Calculated properties

- glassy InGaZnO$_4$, Ga atom (bonded to 4 O; 2.96 Å from the defect) at an O vacancy holding one H (charge -1; as H on metal; the missing O was bonded to 3 In and 1 Ga; nearest metals In at 1.6 Å, In at 1.8 Å, In at 2.2 Å, Zn at 3.5 Å and Ga at 3.6 Å): HSE06 on r2SCAN geometries (remark: such values missed their lab check; a learned potential made the glass; metals trap two of the electrons, and in HSE06 such forms are almost never as stable as charge +1) ⁷¹Ga quadrupolar coupling constant C_Q 22.0 MHz
- amorphous Ga2O3, Ga atom (bonded to 4 O; 2.77 Å from the defect) at interstitial H (charge +1; as a hydroxyl; nearest metals Ga at 2.3 Å, Ga at 2.3 Å, Ga at 2.8 Å, Ga at 2.8 Å and Ga at 3.2 Å): LAK on r2SCAN geometries (remark: such values missed their lab check; a learned potential made the glass) ⁷¹Ga quadrupolar coupling constant C_Q 13.6 MHz
- amorphous Ga-Zn oxide (Ga:Zn = 5:1), Ga atom (bonded to 5 O; to 4 O without the defect; 3.42 Å from the defect) at interstitial H (charge -1; as H on metal; nearest metals Ga at 1.6 Å, Ga at 2.1 Å, Ga at 3.0 Å, Ga at 3.1 Å and Zn at 3.3 Å): HSE06 on r2SCAN geometries (remark: such values missed their lab check; a learned potential made the glass; usually not the lowest form at this charge; includes a lasting rearrangement of the glass) ⁷¹Ga quadrupolar coupling constant C_Q 12.5 MHz
- amorphous gallium-zinc oxide (2:1 Ga:Zn), Ga atom (bonded to 5 O; to 4 O without the defect; 3.04 Å from the defect) at interstitial H (charge -1; as a hydroxyl; nearest metals Ga at 2.5 Å, Ga at 2.5 Å, Zn at 2.9 Å, Ga at 3.0 Å and Ga at 3.2 Å): r²SCAN (remark: such values missed their lab check; a learned potential made the glass; metals trap two of the electrons, and in HSE06 such forms are almost never as stable as charge +1; includes a lasting rearrangement of the glass; the sign means little, as η is near 1) ⁷¹Ga quadrupolar coupling constant C_Q -24.2 MHz, EFG asymmetry parameter η 0.95
- amorphous indium-gallium oxide (1:5 In:Ga), Ga atom (bonded to 4 O at 1.85 to 1.96 Å), defect-free, quenched sample 2: r²SCAN (remark: such values missed their lab check; a learned potential made the glass) ⁷¹Ga quadrupolar coupling constant C_Q 27.8 MHz, EFG asymmetry parameter η 0.26